Simulation summary

Crystal, Symmetry, Theory, Result
A15 V3Sb, Pm-3n, r²SCAN, average Bader volume of V 12.2 Å³; average Bader volume of Sb 22.5 Å³
SrRh2SnBi, P4/nmm, r²SCAN, worst-axis resistivity scaling figure of merit ρ0 × λ 28.6 ×10⁻¹⁶ Ω m²